{"compound": "Ge on Si's site near the interface of SiO2 on Si0.5Ge0.5(001) strained to Si", "system": "2.2 Å into the amorphous SiO2 from interface 1, at a site bonded to 4 O", "method": "TASK", "remark": "one site in one model; shallow levels aren't counted", "q (E_VBM ≤ E_F ≤ E_CBM, Si0.5Ge0.5) [e]": 0.00}
{"compound": "Si dangling bond (backed by one Ge, one O and one Si) with P in place of the Si near the interface of HfO2/SiO2 on Si0.5Ge0.5(001) strained to Si", "system": "0.4 Å into the Si0.5Ge0.5 from interface 4, lower (001) face of Si0.5Ge0.5 against SiO2", "method": "r2SCAN", "remark": "one site in one model; shallow levels aren't counted", "q (E_VBM ≤ E_F ≤ E_CBM, Si0.5Ge0.5) [e]": 0.00}